Computed values

Formula, Space group, Case, Theory, Remark, Result
bare Al(111), -, "reaction ZnEt* → Zn* + Et* (further dissociation; following ZnEt2 → ZnEt* + Et*; the grafted Zn is bonded to three Al of the surface), 1.10 nm² cell", RPBE//r2SCAN+rVV10, not checked against measurements, activation energy 0.86 eV; reverse activation energy 0.45 eV
amorphous In-Ga-Zn oxide (In:Ga:Zn = 1:3:6), -, "Zn atom (with a share of the trapped electrons; neighbours O at 1.94, 1.94 and 2.37 Å; nearest metal Ga at 2.36 Å; 1.82 Å from the defect) at an O vacancy with one H 4.0 Å away (charge -1; as H on metal; the missing O was bonded to 2 Ga and 2 Zn; the metals nearest to the vacant site are Ga at 1.3 Å, Zn at 1.8 Å, Zn at 2.0 Å, Zn at 3.1 Å and Ga at 3.6 Å)", r²SCAN, "a learned potential made the glass; metals trap two of the electrons, and in HSE06 such forms are almost never as stable as charge +1; includes a lasting rearrangement of the glass", "change in atomic-sphere s occupancy Δn_s (same atom, with the defect minus without) 0.08"
rutile TiO2, P42/mnm, "vacancy of Ti, net spin 1 μB at charge -3 and 0 μB at charge -4", HISS, "one charge is never the lowest (negative U); depends on the cell's size; the host also self-traps holes; from an extrapolated curve; such barriers missed their lab check, and real ones can be far lower", "classical hole capture barrier at charge -4 from the configuration coordinate diagram 0.11 eV; nonradiative hole capture barrier in the Marcus approximation, charge state -4 before capture 0.10 eV"
"indium gallium oxide (amorphous, 1 In per 5 Ga)", -, "O atom (neighbours Ga at 1.81 Å (which has 4 O), In at 2.18 Å (6 O), In at 2.32 Å (5 O); 3.13 Å from the defect) at an O vacancy holding one H (charge -1; as H on metal; the missing O was bonded to 1 In and 2 Ga; nearest metals Ga at 1.7 Å, In at 1.9 Å, Ga at 2.1 Å, Ga at 3.1 Å and Ga at 3.6 Å)", HSE06 ΔSCF on r2SCAN geometries, "not checked against measurements; a learned potential made the glass; metals trap two of the electrons, and in HSE06 such forms are almost never as stable as charge +1; without the cell's charged background, about 0.2 eV higher per unit of positive charge", oxygen 1s core-level binding energy minus its mean value in the film without defects -0.96 eV
H-decorated P_Si near the (001) Si–HfSiO₄ interface, -, "in the silicon, 3.2 Å away from interface 1 with HfSiO₄, top (001) face", HSE, one site in one model; its depth differs with its charge, total spin magnetisation in charge state +2 0.00 μ_B
HfO2, Pca21, "Y on Hf's site, charge +1, spin 1, about C1 symmetry, nucleus: O with 3 Hf at 2.06 to 2.30 Å and 1 O at 2.32 Å, 2.81 Å from the atom with the most spin", DD-PBE0 on HSE06 geometries, "a lower, rearranged state exists; the defect's images may have set the spin's place; the electron may be partly the host's own", isotropic ¹⁷O HFCC -21.1 MHz; ¹⁷O dipolar hyperfine coupling T (A∥ = a_iso + 2T) -29.4 MHz; ¹⁷O NQCC -6.10 MHz; net spin within the atom's Voronoi cell 0.364 electrons
"Si₂Cl₆* → SiCl₂SiCl₃* + Cl* step on Si-terminated CoSi₂(111) at an N,N'-diisopropylacetamidinate (iPr-amd) precoverage of 1.3 nm⁻²", -, "1.49 nm² cell, iPr-amd: N,N'-diisopropylacetamidinate", harmonic transition-state theory on RPBE//rev-vdW-DF2, "may be too fast, as any rise to the separated fragments isn't counted", "log10 of the reactive sticking coefficient at 300 °C, neglecting site blocking by the layer -24.0"
In₂O₃ in the amorphous phase, -, "O atom (bonded to 3 In; 3.14 Å from the defect) at an O vacancy (charge 0; the missing O was bonded to 4 In; nearest metals In at 1.9 Å, In at 2.1 Å, In at 2.3 Å, In at 2.8 Å and In at 3.9 Å)", HSE06 on r2SCAN geometries, such values missed their lab check; a learned potential made the glass; the structure isn't a minimum in HSE06; it may ionize in a larger cell, ¹⁷O quadrupole coupling constant (C_Q) 5.99 MHz
isolated Re atom adsorbed on the basal plane of single-layer 1T-ZrS₂, -, -, transition-state theory on rev-vdW-DF2, "the same calculation in r2SCAN+rVV10 missed its lab check on barriers; the prefactor is assumed, and may be tenfold off", Γ_hop per path in the easiest direction at 25 °C 0.92 s⁻¹; Γ_hop per path in the easiest direction at 100 °C 440 s⁻¹; Γ_hop per path in the easiest direction at 250 °C 530000 s⁻¹; Γ_hop per path in the easiest direction at 400 °C 2.9e+07 s⁻¹
bare AlN(10-10), -, "reaction TiCl4 → TiCl3* + Cl* (dissociative adsorption), 0.93 nm² cell", HSE06-D3(BJ)//r2SCAN+rVV10, not checked against measurements; other bonds change too; that state lies past the path's highest saddle, "adsorption energy before reaction, E(adsorbed) − E(separated) -4.35 eV"
Al₂Sc intermetallic, Fd3̄m, "free-standing 1.09 nm thick (111) film, 9 atomic planes, Al termination top and bottom, bulk-truncated d_12(Al–Sc) = 1.64 Å, 300 K, I ∥ [12̄1]", PBEsol on rescaled r2SCAN geometries, not checked against measurements, width-normalised ballistic conductance for a chemical potential shift of -0.2 eV 8.24 G₀/nm; width-normalised ballistic conductance for a chemical potential shift of -0.1 eV 7.63 G₀/nm; width-normalised ballistic conductance for a chemical potential shift of +0.1 eV 6.39 G₀/nm; width-normalised ballistic conductance for a chemical potential shift of +0.2 eV 4.87 G₀/nm
parallel bilayer of GaSe-type AlTe in AbbA BccB stacking, -, "site letters run upward through the stack, cations lowercase and anions uppercase", rev-vdW-DF2 with spin-orbit coupling, not checked against measurements, "valence band maximum with respect to the top-side vacuum level, at 0.12 of the Γ→K distance -5.148 eV; wavefunction weight on layer 1 from the bottom at the valence band edge E_v 48 %; wavefunction weight on layer 2 from the bottom at the valence band edge E_v 52 %; vacuum-aligned CBM at M (top-side vacuum reference) -3.822 eV; CBM weight on layer 1 from the bottom 57 %; CBM weight on layer 2 from the bottom 43 %"